Simulation summary

| Formula | Space group | Case | Method | Remark | Result |
|---|---|---|---|---|---|
| wurtzite-structure GaN containing 16.7 at.% calcium and 16.7 at.% silicon relative to total cations | - | stress-free, one quasi-random Ga32Ca8Si8N48 cell, lowest unconstrained path found for polarization reversal in 48 formula units | DFT-LDA | not checked against measurements | barrier height for polarization switching 85.1 meV per formula unit |
| β-Si3N4 | P63/m | Sn on Si's site, charge 0 | r2SCAN meta-GGA | such values missed their lab check; the frozen core may make Si's shifts 10 to 20% too large | mean Si 2p BE shift vs. defect-free bulk in the initial-state approximation (2 atoms 3.0 Å from the defect centre, lower-valued of 2 groups at this distance) -0.13 eV; initial-state Si 2p core-level binding energy shift relative to the pristine crystal for an atom 3.0 Å from the defect center (higher value of 2 inequivalent site types at that distance) -0.07 eV; Si 2p binding energy shift from the defect-free crystal in the initial-state approximation, for one atom 3.1 Å from the defect centre (lower value of 2 site types at this distance) -0.17 eV; mean Si 2p BE shift vs. defect-free bulk in the initial-state approximation (2 atoms 3.1 Å from the defect centre, higher-valued of 2 groups at this distance) -0.08 eV; Si 2p binding-energy shift from the defect-free crystal in the initial-state approximation (average of 2 atoms 3.2 Å from the defect center) -0.14 eV |
| O substituting for one Ir atom at a depth of 0.3 Å in Al/Ir-terminated IrAl(110) | - | O relaxes off the site | RPBE on rescaled rev-vdW-DF2 geometries | the same calculation in rev-vdW-DF2 missed its lab check on pure metals; metastable, as the impurity lies lower away from the site | formation energy of substitutional O on the Ir site relative to H2O(g) − H2(g) and Ir(s) 1.60 eV; segregation energy E_seg with respect to the same type of site at a depth of 4.4 Å (negative if this site is favoured) -1.18 eV |
| SiMe3(OH) adsorbed on Si(111), with one H on each top Si atom | - | coverage 0.87 per nm², intact | r2SCAN+rVV10 | - | slab deformation energy 0.00 eV; deformation energy of the adsorbate 0.00 eV; E_int between the deformed adsorbate and surface -0.27 eV; nonlocal dispersion contribution to the adsorption energy -0.21 eV |
| Ta2N | P-31m | Mn in solid solution, rich limits set by the pure elements or spontaneous vacancies, ignoring other compounds | optB86b-vdW on r2SCAN geometries | not checked against measurements | Q_int (equilibrium, Ta-rich, from the most stable site) 4.34 eV; Q_int (equilibrium, N-rich, from the most stable site) 5.89 eV |
| the gas-phase dissociative ionization e⁻ + 4-NCC6H4NH2 → C7H5N2⁺ (SMILES N#Cc1ccc([NH])cc1) + H + 2 e⁻ | - | parent molecule: 4-aminobenzonitrile | r2SCAN-D4//ωB97X-D3(BJ) | - | reaction threshold energy from thermochemistry at 0 K 12.45 eV |
| [WF7]− in water | - | capped octahedral, singlet | B3LYP-D4/C-PCM with no outer waters | - | vibrational zero-point energy 42.0 kJ mol⁻¹; harmonic W–ligand symmetric stretching frequency 681 cm⁻¹; co-ordination number of the tungsten centre 7 |
| wurtzite AlN with Ca on 16.7% of the cation sites and Si on 16.7% of the cation sites | - | (0001) film at 0% biaxial strain, one quasi-random Al32Ca8Si8N48 cell | r2SCAN meta-GGA | not checked against measurements | a-axis lattice parameter 3.185 Å; c-axis lattice parameter 5.086 Å |
| a-In–Ga–Zn–O with cation ratio In:Ga:Zn = 1:3:6 | - | In atom (bonded to 5 O; 2.67 Å from the defect) at an O vacancy holding two H (charge +2; as one H on metal and a hydroxyl; the missing O was bonded to 1 Ga and 3 Zn; nearest metals Ga at 1.8 Å, Zn at 2.1 Å, Zn at 2.3 Å, Zn at 2.8 Å and Zn at 3.3 Å) | r2SCAN meta-GGA | not checked against measurements; a learned potential made the glass; the structure isn't a minimum in HSE06; without the cell's charged background, about 0.2 eV higher per unit of positive charge; with the core hole its sign may differ | In 1s binding energy shift in the initial-state approximation, relative to the In mean in the pristine film 0.30 eV; initial-state chemical shift of the In 1s XPS binding energy from the same atom's defect-free value 0.10 eV |
| Cu | Fm-3m | S bound to a monovacancy, S next to 12 Cu, including the vacancy's formation, S taken from H2S with release of H2 | RPBE on rescaled r2SCAN geometries | not checked against measurements | heat of solution without zero-point correction 1.13 eV; heat of solution with the ZPE correction calculated in r2SCAN 1.02 eV |
| aqueous [Zr(O2)(OH)2(H2O)2] | - | roughly trigonal prismatic, singlet, ligand bound by 2 O; ligand, in any protonation state: peroxide | B3LYP-D4/C-PCM with no outer waters | - | O–H distance for the bond involving the most positive hydrogen atom 0.971 Å; vibrational zero-point energy 201.0 kJ mol⁻¹; co-ordination number of the zirconium centre 6 |
| HF2⁻-induced splitting of VO(OH)2-OVO(OH)2 (V2O5 model cluster) at its V–O bond under aqueous conditions | - | 3 further explicit waters, etchant at 1 mol/L, a path on which the metal first binds the new group | LC-ωPBE-D3(BJ)/SMD//B3LYP-D4 | this method missed its lab check; includes the metal's uptake of water; the metal may hold too few waters; forms with a further bridge, which can be much lower, were left out | free energy of the product complex with respect to the isolated reactants at 25 °C 1.5 kJ mol⁻¹ |